Computed values

According to r2SCAN+rVV10, a polar o-phase (Pca21) Hf$_{0.5}$Zr$_{0.5}$O$_{2}$ (011) film with 8 layers of metal ions and vacuum on both sides (adsorbate-free, polar axis c, Hf and Zr ordered in alternate layers, +/− faces defined by the as-cleaved polarization) (remark: not checked against measurements; the film left that phase as it relaxed, and what it became depends on the search) has a mean cation Bader charge in cation layer 7 (counted from the polarization's positive face) of 2.64 e and a mean cation Bader charge in cation layer 8 (counted from the polarization's positive face) of 2.61 e.